Simulation summary

YIrP [I4$_1$md] by r2SCAN -> mean interband ε2 from 800 to 2500 nm 22